First-principles data

Crystal, Symmetry, Case, Method, Unit-cell edge length a [Å], ⟨d⟩ from the doped site to its 6 NNs [Å], Volume change per atom [%]
In2Si2O7, Fd-3m, "Cd substituting for Si, 1 in 8", HSE06, 9.557, 2.124, 4.471